Computed values

We ran r²SCAN on Al2Ir3Mo (P4/mmm, No. 123) and found that its average DOS within approximately ±0.2 eV of the Fermi level is 0.235 states/eV per atom, its GH is 163.6 GPa, its Young's modulus E in the Hill approximation is 410.8 GPa, its elastic tensor component C11 is 519.8 GPa, its elastic tensor component C12 is 138.5 GPa and its elastic tensor component C13 is 194.6 GPa. We ran HSE on Ni2PdPtMn2 (P4/mmm, No. 123) (pressure: 6 GPa) and found that its average DOS within approximately ±0.2 eV of the Fermi level is 0.329 states/eV per atom, its spin polarization near EF is -34.96 % and its largest on-site spin moment is 4.055 μB. We ran N12 on InScSi2 (P-3m1, No. 164) (with the lattice vectors of ScAlSi2) and found that its average DOS within approximately ±0.2 eV of the Fermi level is 0.319 states/eV per atom. When In5Cu3Co2 (P3m1, No. 156) (pressure: 4 GPa) is calculated with GGA-PBEsol, the average DOS within approximately ±0.2 eV of the Fermi level is 0.550 states/eV per atom, the spin polarization near EF is -28.35 % and the largest on-site spin moment is 0.913 μB. We ran SG4 on ScWMo4 (C2/m) and found that its average DOS within approximately ±0.2 eV of the Fermi level is 0.668 states/eV per atom. When Rh2HfP2 (P-3m1, No. 164) is calculated with r²SCAN, the average DOS within approximately ±0.2 eV of the Fermi level is 0.432 states/eV per atom. When InFe2Ti (P4/mmm, No. 123) is calculated with r2SCAN+rVV10 (remark: doubtful), the average DOS within approximately ±0.2 eV of the Fermi level is 0.709 states/eV per atom, the average Fermi velocity is 2.766 10⁵ m/s, the spin polarization near EF is -28.86 % and the largest on-site spin moment is 2.619 μB. We ran LAK on tetragonal cesium superoxide (I4/mmm, No. 139) ((001) biaxial strain, ε = +1.2%) (remark: doubtful: the average over energy may be far from the value at the Fermi level itself, and can even change the other way) and found that its average DOS within approximately ±0.2 eV of the Fermi level is 2.287 states/eV per atom. When SnTi2 (P63/mmc, No. 194) ((10-10) biaxial strain, ε = +1.2%) is calculated with r²SCAN, the average DOS within approximately ±0.2 eV of the Fermi level is 0.503 states/eV per atom, the ΔE vs. the undeformed cell is 3.825 meV/atom and the mean biaxial stress (tension positive) is 2.713 GPa. When TiZnGa (P63/mmc) is calculated with HSE, the average DOS within approximately ±0.2 eV of the Fermi level is 0.348 states/eV per atom. We ran HSE on Co3Si (P63/mmc, No. 194) ([1-100] axis strained uniaxially by -3%) and found that its average DOS within approximately ±0.2 eV of the Fermi level is 0.478 states/eV per atom, its ΔE vs. the undeformed cell is 12.13 meV/atom and its σ (uniaxial, tension positive) is -13.29 GPa. When Ru7Co (Fm-3m) (-0.8% biaxial strain in the (001) plane) is calculated with TASK, the average DOS within approximately ±0.2 eV of the Fermi level is 0.977 states/eV per atom.